Calculated properties

compound & symmetry & system & method & remark & result \\
\hline
interstitial H near the interface of nitrided SiO2 on Si0.75Ge0.25(110) strained to Si & - & depth of 0.5 Å in amorphous SiO$_{2}$ from interface 1, 1 N neighbor(s) in charge state +1, 1 Si neighbor(s) in charge state -1 & HSE06 & one site in one model; the H stays a proton, with its electrons on the stack's own atoms; this method missed its lab check & U_eff (q = 0) -0.73 eV \\
bare CoSi$_{2}$(111) slab whose topmost trilayer is Si–Co–Si & - & C atom (bonded to 3 H and C; one of 3 alike) of intact adsorbed tBuNH2, surface coverage 0.91 nm⁻² & r2SCAN ΔSCF on r2SCAN+rVV10 geometries & not checked against measurements; the hole is probably overscreened in this small cell & core-level C 1s binding-energy shift (relative to C bonded to 3 H and C in gaseous tBuNH2, after adding the adsorbate-free surface's work function) -0.09 eV \\
disilicon dinitride oxide & #36 & diffusion of interstitial W, path: the lowest for long-range travel along one line, charge +2 & r2SCAN & a change of spin could lower the barrier; a rival form or path lies close; the supercell may bias an open shell's anisotropy; a doubtful electronic state; it may have changed its form; not checked against measurements & hopping barrier for (001) biaxial strain of -2% 1.268 eV \\
clean bixbyite In$_{2}$O$_{3}$(111) surface & - & Si atom (bonded to N and 3 C) of intact adsorbed SiMe3(NMe2), surface coverage 0.56 nm⁻² & r2SCAN ΔSCF on r2SCAN+rVV10 geometries & not checked against measurements & Si 2p3/2 core-level shift (CLS) referenced to Si with one N and 3 C neighbors in the free SiMe3(NMe2) molecule 0.44 eV; initial-state contribution to the Si 2p3/2 core-level shift relative to Si bonded to N and 3 C in gaseous SiMe3(NMe2) 1.52 eV; final-state part of the Si 2p3/2 XPS binding-energy shift relative to Si bonded to N and 3 C in isolated SiMe3(NMe2) -1.08 eV \\
α-quartz SiO2 & P3221 & B on Si's site next to interstitial Na, charge -1, spin 1/2, about C1 symmetry, nucleus: Si with 4 O at 1.66 to 1.75 Å, with the most spin & DD-PBE0 on HSE06 geometries & this charge is never the stable one & Voronoi spin population of the atom 0.519 electrons \\
reaction Ir(MeCp)(chd)* → Ir(cyclo[C(CH2)CHCHCHCH])(chd)* + H* on Ir(111) precovered with 5.6 CO per nm² & - & 1.61 nm² cell, chd: 1,3-cyclohexadiene & rev-vdW-DF2 & this method missed its lab check on clean surfaces' barriers; includes a transfer of charge that depends on the cell, and is probably overstated & intrinsic activation energy of the surface step, from the adsorbed reactant 0.63 eV \\
the aqueous conversion of [MoO2(C2HO4)(C2H2O4)(C2O4)]⁻ (distorted octahedral, singlet, ligand bound by 4 carboxyl O, protonated at carboxyl O ×3) to [MoO2(C2HO4)3(H2O)]⁻ (octahedral, singlet, ligand bound by 3 carboxyl O, protonated at carboxyl O ×3) & - & balanced by liquid water; ligand, in any protonation state: oxalate & PBE0-D3(BJ)/SMD//B3LYP-D4 with no outer waters & not checked against measurements & ΔG° at 25 °C 16.0 kJ/mol \\
Ga$_{2}$O$_{3}$ in the amorphous phase & - & Ga atom (neighbours O at 1.85, 1.85 and 1.95 Å; H at 1.59 Å; nearest metal Ga at 3.09 Å; 1.59 Å from the defect) at an O vacancy holding two H (charge 0; as two H on metals; the missing O was bonded to 3 Ga; nearest metals Ga at 1.9 Å, Ga at 2.2 Å, Ga at 2.6 Å, Ga at 2.7 Å and Ga at 2.9 Å) & HSE06 ΔSCF on r2SCAN geometries & not checked against measurements; a learned potential made the glass & Ga 2p binding energy relative to the average for gallium in the defect-free film -0.29 eV \\
4H-carborundum & - & pair made of an interstitial O atom and Sc at the Si position (O$_{\mathrm{i}}$–Sc$_{\mathrm{Si}}$), 4H polytype, charge -1, Cs symmetry, local vibrational mode: the 3rd highest of 3, in a phonon gap & r2SCAN & - & fractional contribution to the mode kinetic energy from a C neighbour 1.41 Å away from the O of the defect 0.28; mode kinetic energy fraction on the larger contributor of 2 nearby Si atoms 0.14; squared amplitude of the normalized mass-weighted eigenvector on a nearby Si atom (smaller value of 2 such atoms) 0.13; fractional contribution of the defect's oxygen atom to the kinetic energy of the mode 0.13; fractional contribution to the mode kinetic energy from a Si neighbour 1.61 Å away from the O of the defect 0.05; fractional contribution to the mode kinetic energy from a Sc neighbour 1.99 Å away from the O of the defect 0.04 \\
reaction Rh(C2H4)2Cp(g) + 49/6 O3(g) → Rh(s) + 9 CO2(g) + 13/2 H2O(g) & - & - & optB88-vdW//rev-vdW-DF2 & this method missed its lab check, putting depositions too far uphill & reaction energy (electronic) -63.08 eV; reaction free energy at 200 °C with each gas at 1 bar -66.79 eV; reaction free energy at 300 °C with each gas at 1 bar -67.65 eV; reaction free energy at 400 °C with each gas at 1 bar -68.49 eV \\
amorphous In-Ga-O with In:Ga = 2:1 & - & In atom (bonded to 6 O; 3.12 Å from the defect) at an O vacancy holding two H (charge +2; as one H on metal and a hydroxyl; the missing O was bonded to 2 In and 2 Ga; nearest metals Ga at 1.8 Å, Ga at 1.9 Å, In at 2.7 Å, In at 3.2 Å and Ga at 3.5 Å) & r2SCAN & not checked against measurements; a learned potential made the glass; includes a lasting rearrangement of the glass; without the cell's charged background, about 0.2 eV higher per unit of positive charge; with the core hole its sign may differ & initial-state contribution to the In 1s binding energy shift from the average over In atoms in the defect-free film 0.27 eV; initial-state indium 1s core-electron binding energy minus that of the same atom without the defect 0.05 eV \\
wurtzite ZnO & P63mc & Os on Zn's site, charge +3, spin 1/2, about Cs symmetry, nucleus: O with 4 Zn at 1.93 to 1.99 Å, 3.94 Å from the atom with the most spin, mean of 2 alike & r2SCAN on HSE06 geometries & in a test radical the isotropic part was over 25% off the all-electron value & ¹⁷O hyperfine coupling (A$_{xx}$ + A$_{yy}$ + A$_{zz}$)/3 -3.89 MHz; ¹⁷O dipolar hyperfine coupling T (A∥ = a$_{iso}$ + 2T) -1.03 MHz \\
surface-hydroxylated α-Al$_{2}$O$_{3}$(0001) with bridge-bonded OH at an areal density of 15.3 nm⁻² & - & band of the symmetric Mo-F stretch of F bonded to Mo (one mode per cell) at the reacting site after the step O-H* + O-MoF5* → (O)2MoF4* + HF (earlier: MoF6 binds at O-H and loses F as HF), A$_{cell}$ = 1.4 nm² & r2SCAN+rVV10 & the product may have lower forms & average interatomic distance in the bonds that stretch 1.885 Å; Cartesian force constant of the bonded pair projected onto the bond axis 18.3 eV/Å² \\
the aqueous cleavage of the Si-N bond of Si(OH)3-NHSiF3 (a cluster model of silicon nitride) by water (helped by H3PO4) & - & 3 further explicit waters, etchant at 1 mol/L, associative path & r2SCAN-D4/SMD//B3LYP-D4 & this method missed its lab check; in ωB97M-V/SMD it lies below a neighboring minimum, so is no barrier from that side & ΔG of TS2 vs. separated reactants (H transfer, 25 °C) 39.4 kJ/mol; Gibbs free energy change from the isolated reactants to transition state 3 (silicon–nitrogen bond scission) at 25 °C 38.3 kJ/mol \\
rutile titanium(IV) oxide & #136 & Mn at the Ti position (Mn$_{\mathrm{Ti}}$), charge +1, spin 2, about C1 symmetry, nucleus: Mn with 6 O at 1.86 to 1.96 Å, part of the defect and with the most spin & DD-PBE0 on HSE06 geometries & transition-metal guests' couplings missed their lab check; a lower, rearranged state exists; the orbital term is left out, and may be large & isotropic hyperfine constant a of ⁵⁵Mn -99.5 MHz; uniaxial hyperfine parameter b of manganese-55 (defined by A∥ = a + 2b) 2.02 MHz \\
ferroelectric orthorhombic hafnium(IV) oxide & - & Ta at the Hf position (Ta$_{\mathrm{Hf}}$), charge -2, spin 1/2, about C1 symmetry, nucleus: Ta with 6 O at 2.06 to 2.37 Å, part of the defect and with the most spin & HSE06 & transition-metal guests' couplings missed their lab check; this charge is never the stable one; much of the isotropic part may be the PAW potential's error; the PAW potential made test molecules' isotropic parts too large; the electron may be partly the host's own; the orbital term is left out, and may be large; the isotropic part lacks core polarization; in a test radical the isotropic part was over 25% off the all-electron value & Fermi contact term of the ¹⁸¹Ta hyperfine coupling -219 MHz \\
bare Ru(0001) surface & - & band of the skeletal bend at W bonded to five F and three Ru (mixed with the Ru-F stretch of F bonded to Ru and W; the lower in wavenumber of 2 such; one mode per cell) at the reacting site before the step WF5* → WF4* + F* (earlier: WF6 dissociates at its bond to F), A$_{cell}$ = 1.0 nm² & PBEsol & such values missed their lab check in r2SCAN+rVV10 & harmonic frequency ω 319 cm⁻¹ \\
CF2 adsorbed on Si(100)-(2×1), with one Br on each dimer atom & - & coverage 0.85 per nm², reacted: its C on 2 Si, inserted into a surface bond, and in the surface 1 Si-Si bond opened & RPBE-D3//r2SCAN+rVV10 & not checked against measurements; other products may be lower & reactive chemisorption energy, gas-phase reference (negative = exothermic) -1.02 eV \\
antipolar Pbca-Hf$_{0.5}$Zr$_{0.5}$O$_{2}$ with 3.12% of the host cations replaced by strontium and 1.56% of the oxygen sites left vacant to compensate & - & in-plane cell vectors of the polar phase's (111) plane scaled by -2% biaxial strain, own orientation of lowest energy, one special quasi-random Zr$_{16}$Hf$_{15}$SrO$_{63}$ cell & r2SCAN+rVV10 & - & Q$_{Bader}$(Sr), mean 1.59 e; Q$_{Bader}$(Hf), mean 2.72 e; Q$_{Bader}$(Zr), mean 2.68 e; Q$_{Bader}$(O), mean -1.35 e \\
thermal ALD of Ni2Al3 on Al-terminated Ni2Al3(10-11) from NiCp(NO), then AlCl3, then H2 & - & doses: 10 Pa for 2 s then 100 Pa for 10 s then 100 Pa for 10 s, with 5 s purges & a mean-field microkinetic model on optB88-vdW//rev-vdW-DF2 (worse than guessing on published processes) & this model missed its lab check; growth from the precursor alone may be false; the model has no sink for the precursor's carbon, so any that stays limits growth; saturation is unsure, as dense layers rebuild the surface; no growth of Ni2Al3, with solid AlN favoured; that may be false, as this functional puts deposition too far uphill & net Al loading per cycle at T = 100 °C 0.00 atoms/nm²; net Ni loading per cycle at T = 100 °C 0.00 atoms/nm² \\
amorphous In-Ga-O with In:Ga = 1:2 & - & O atom (of a hydroxyl; neighbours Ga at 2.00 Å (which has 5 O), In at 2.19 Å (5 O), In at 2.40 Å (6 O); H at 0.986 Å; 0.99 Å from the defect) at interstitial H (charge +1; as a hydroxyl; nearest metals Ga at 2.5 Å, In at 2.6 Å, Ga at 2.6 Å, In at 2.7 Å and In at 2.9 Å) & LAK ΔSCF on r2SCAN geometries & a learned potential made the glass; without the cell's charged background, about 0.2 eV higher per unit of positive charge & O 1s binding energy relative to the average for oxygen in the defect-free film 1.81 eV \\
reaction of [Te(HPO$_{4}$)(OH)$_{5}$]⁻ with H$_{3}$PO$_{4}$ in water to give [TeO(H$_{2}$PO$_{4}$)$_{2}$(OH)$_{3}$]⁻ and H$_{2}$O & - & ligand, in any protonation state: phosphate & PBE0-D3(BJ)/SMD//B3LYP-D4 with 12 explicit outer waters & not checked against measurements, and ωB97M-V/SMD's mean absolute error on binding constants is 2.5 log units; a species may have a lower form & log10(K$_{eq}$) at T = 25 °C 0.6 \\
gas-phase abstraction SiH(N(CH3)2)3 + O → Si(N(CH3)2)3 + OH & - & - & ωB97X-D3(BJ) & - & ΔS$_{rxn}$ at 298 K and 1 bar 42.9 J/(mol K); vibrational zero-point term in Δ$_{r}$H -3.4 kJ/mol \\
bare Cu(110) & - & ordered monolayer of the thiol C8H18S (R-SH → RS* + ½ H2, R = octyl), 4.46 molecules per nm², 2 per cell & rev-vdW-DF2 & not checked against measurements; without the metal adatoms that real thiolates bind; a thicker slab binds a little more weakly & reaction energy per molecule relative to the uncoated surface and gas-phase molecules (negative = favorable) -2.07 eV; reaction energy per unit area relative to the uncoated surface and gas-phase molecules (negative = favorable) -9.2 eV/nm² \\